First-principles data

DFT-PBEsol run on PdPt4S8 (space group R-3m), neutral missing platinum atom (site 2 of 2), periodic cell with 26 atoms finished: near-Fermi-level density of states (DOS, window half-width ≈ 0.4 eV) = 0.233 states/eV per atom
PBEsol+SOC run on CaO6Ru2 (space group P-31m), neutral missing oxygen atom, periodic cell with 27 atoms finished: total spin moment m_s of the cell = 0.073 μ_B, maximum spin magnetic moment on a single atom = 0.533 μ_B, max. abs. orbital moment on a single atom = 0.013 μ_B
DFT-r2SCAN run on Ca2Mg3Ag (space group P63/mmc) finished: E_form = -0.2 eV per atom
GW (G0W0 from r2SCAN) run on BiLaO3 (space group R-3), neutral missing bismuth atom, periodic cell with 30 atoms finished: calculated energy gap between occupied and unoccupied states = 1.395 eV
TM run on TaGaOCl4 (space group C2) (remark: doubtful: it includes the strain energy of another functional's geometry) finished: E_form = -1.5 eV per atom
HSE12s run on Mo3Ru (space group Pm-3n), cobalt incorporated on the ruthenium sublattice, 25% Co doping finished: near-Fermi-level density of states (DOS, window half-width ≈ 0.4 eV) = 0.753 states/eV per atom, spin polarisation near the Fermi level = 3.27 %, total spin moment m_s of the cell = 3.45 μ_B, maximum spin magnetic moment on a single atom = 2.516 μ_B
DFT-HSE06 run on Ga2Pt7Sn (space group I4/mmm), (100) facet, 8.1 Å thick film finished: near-Fermi-level density of states (DOS, window half-width ≈ 0.2 eV) = 0.300 states/eV per atom
DFT-r2SCAN run on lithium manganese(III) oxide (LiMnO2) (space group Fddd), lead incorporated on the lithium sublattice, substituted fraction x = 1/8 finished: substitution energy E_sub = 5.1 eV
DFT-PBEsol run on AgAl4Cu (space group P3m1) (remark: doubtful) finished: near-Fermi-level density of states (DOS, window half-width ≈ 0.2 eV) = 0.336 states/eV per atom
r2SCAN+D3(BJ)-ATM run on TaTe5 (space group Cmcm), sheet, 1 layer finished: near-Fermi-level density of states (DOS, window half-width ≈ 0.2 eV) = 0.395 states/eV per atom
DFT-HSE06 run on CdHg2Te6Zn3 (space group Cm), neutral mercury self-interstitial, 36-atom cell, μ_i = μ_i(pure element) finished: formation enthalpy = 1.8 eV
DFT-PBEsol run on Au2Se4SnSr (space group I222), (100) facet, 10.2 Å thick film finished: E_surf = 0.6 J/m^2
PET-MAD-S 1.6 (machine-learned potential) run on Y4AgAl3 (space group P4/mmm) finished: E_form = -0.4 eV per atom
optPBE-vdW run on Mo2O8W, neutral tungsten antisite on the molybdenum site in a sheet, periodic cell with 33 atoms (remark: doubtful) finished: E_vac − E_F = 5.9 eV
PET-OMAD-S (machine-learned potential) run on AlCInSc2 (space group P4/mmm), gallium incorporated on the indium sublattice, substituted fraction x = 1/6 finished: substitution energy E_sub = -0.2 eV
DFT-PBEsol run on CuGa4Rh3Sr2 (space group P-4m2), neutral rhodium antisite on the gallium site (site 3 of 3), periodic cell with 30 atoms finished: near-Fermi-level density of states (DOS, window half-width ≈ 0.4 eV) = 0.545 states/eV per atom
DFT-HSE06 run on Ag3Cl4Li (space group I-42m) finished: calculated E_g = 3.4 eV
DFT-HSE06 run on BaF6GaNa (space group P312), neutral oxygen in an interstitial position, 27-atom cell, μ_i = μ_i(pure element) finished: formation enthalpy = 2.5 eV
DFT-PBEsol run on AcHLiSb (space group P3m1), neutral missing antimony atom, periodic cell with 32 atoms (remark: doubtful: the moment doesn't fit the electron count, so bands are partly filled on this k-mesh) finished: total spin moment m_s of the cell = 0.778 μ_B, maximum spin magnetic moment on a single atom = 0.017 μ_B
r2SCAN+D3(BJ) run on delta-Sb2Te, beryllium incorporated on the antimony sublattice (site 1 of 3), substituted fraction x = 1/24 finished: substitution energy E_sub = 1.1 eV
DFT-PBEsol run on CaMgYZn (space group F-43m), (110) facet, 7.8 Å thick film finished: near-Fermi-level density of states (DOS, window half-width ≈ 0.2 eV) = 1.161 states/eV per atom
SevenNet-0 (machine-learned potential) run on As4In8P3Sb (space group R3m), neutral missing indium atom (site 8 of 8), 48-atom cell, μ_i = μ_i(pure element) finished: formation enthalpy = 2.8 eV
EAM (force field) run on Fe5Ni (space group C2/m) (remark: not the ground state) finished: wavenumber of the lowest-lying optical phonon at the Brillouin zone centre (negative if imaginary) = 17.11 cm^-1
DFT-r2SCAN run on AsAu2Cs4Sb (space group Amm2), silicon incorporated on the antimony sublattice, substituted fraction x = 1/4 finished: total spin moment m_s of the cell = 1 μ_B, maximum spin magnetic moment on a single atom = 0.217 μ_B